formula & case & theory & remark & ΔE$_{rxn}$ (separated reactants → separated products) [eV] & reaction energy from isolated reactants to adsorbed products (before desorption) [eV] & desorption energy of the gaseous byproduct [eV] \\
\hline
hydroxylated α-cristobalite SiO$_{2}$(101) (single silanols, 4.9 OH/nm²) & reaction Zn-O-H* + InMe3 → Zn-O-InMe2* + CH4 (next cycle's ligand exchange; following O-H* + ZnMe2 → O-ZnMe* + CH4 and then O-ZnMe* + H2O → O-Zn(OH)* + CH4; the grafted Zn is bonded to one O and one OH of the surface), 1.63 nm² supercell & HSE06-D3(BJ)//r2SCAN+rVV10 with a ωB97M-V cluster correction & not checked against measurements; other bonds change too & -1.53 & -1.65 & 0.12 \\